copper (space group Fm-3m, no. 225), Zn_Cu-O_i pair, 108-site supercell, 1.98 Å apart, sharing no host neighbours, O beside 5 Cu / r²SCAN / change in the relaxation volume on pairing -0.2 Å³ / largest displacement of a host atom 0.19 Å / Bader charge of Zn 0.47 e / shortest Zn-Cu distance 2.43 Å / displacement of Zn off the lattice site 0.24 Å / Bader charge of O -1.18 e